When Na on Ga's site in wurtzite GaN in P63mc (charge -1, spin 1/2, about Cs symmetry, nucleus: Ga with 4 N at 1.87 to 1.98 Å, 3.96 Å from the atom with the most spin, mean of 2 alike) is calculated with DD-PBE0 on HSE06 geometries (remark: the isotropic part lacks core polarization), the Fermi contact term for ⁶⁹Ga is -5.70 MHz and the Ga-69 dipolar hyperfine constant A_dip (A∥ = A_iso + 2A_dip) is 0.25 MHz.

We ran r²SCAN on HSE06 geometries on the oxygen–hafnium complex (O(i)–Hf(In)) in monoclinic InGaZnO4 (IGZO) in P2/m, no. 10 (Ga and Zn ordered in rows, charge 0, spin 1/2, on the In site with 6 O at a mean 2.19 Å, about Cs symmetry, nucleus: Ga with 5 O at 1.87 to 2.16 Å, 4.45 Å from the atom with the most spin, mean of 2 alike) (remark: this charge is never the stable one; the isotropic part lacks core polarization; in a test radical the isotropic part was over 25% off the all-electron value) and found that its Fermi contact term for ⁶⁹Ga is -1.76 MHz and its Ga-69 dipolar hyperfine constant A_dip (A∥ = A_iso + 2A_dip) is 0.23 MHz.

When a chromium-for-gallium substitution (Cr(Ga)) in β-gallium oxide in C2/m, no. 12 (charge +2, spin 1/2, on the Ga site with 4 O at a mean 1.84 Å, about Cs symmetry, nucleus: Ga with 6 O at 1.91 to 2.13 Å, 3.44 Å from the atom with the most spin, mean of 2 alike) is calculated with PBEsol on HSE06 geometries (remark: the isotropic part lacks core polarization), the Fermi contact term for ⁶⁹Ga is 57.1 MHz and the Ga-69 dipolar hyperfine constant A_dip (A∥ = A_iso + 2A_dip) is 2.62 MHz.

When carbon in an interstitial position (C(i)) in ZB gallium arsenide (charge +1, spin 1/2, about C2v symmetry, nucleus: Ga with 4 As at 2.44 to 2.45 Å, 7.33 Å from the atom with the most spin, mean of 4 alike) is calculated with PBEsol on HSE06 geometries (remark: the isotropic part lacks core polarization), the Fermi contact term for ⁶⁹Ga is 10.5 MHz and the Ga-69 dipolar hyperfine constant A_dip (A∥ = A_iso + 2A_dip) is 0.90 MHz.

When B on Si's site next to Ga on Si's site in alpha-quartz SiO2 in P3221 (charge -1, spin 1/2, about C1 symmetry, nucleus: Ga with 4 O at 1.78 to 1.91 Å, part of the defect, 1.91 Å from the atom with the most spin) is calculated with DD-PBE0 on HSE06 geometries (remark: the isotropic part lacks core polarization), the Fermi contact term for ⁶⁹Ga is -77.7 MHz and the Ga-69 dipolar hyperfine constant A_dip (A∥ = A_iso + 2A_dip) is 1.98 MHz.